Q: What does DFT-HSE06 give for zinc on the silicon site near the interface of a-SiO<sub>2</sub> on a-InGaZnO<sub>4</sub> (0.8 Å deep in the a-SiO<sub>2</sub> layer measured from interface 2, bonded to 4 O) (remark: one site in one model; a metastable level; includes a wider rearrangement of the stack; not converged with the cell's size; this method missed its lab check; includes rebonding)?
A: The vertical transition level relative to the a-InGaZnO<sub>4</sub> valence band maximum, q = -1 → -2 is 3.19 eV, the Franck-Condon relaxation energy in charge state -2 after the vertical transition from -1 is 1.54 eV, the vertical transition level relative to the a-InGaZnO<sub>4</sub> valence band maximum, q = -2 → -1 is 0.49 eV, the Franck-Condon relaxation energy in charge state -1 after the vertical transition from -2 is 1.15 eV and the configuration coordinate displacement ΔQ for the -1/-2 transition is 6.1 amu^½ Å.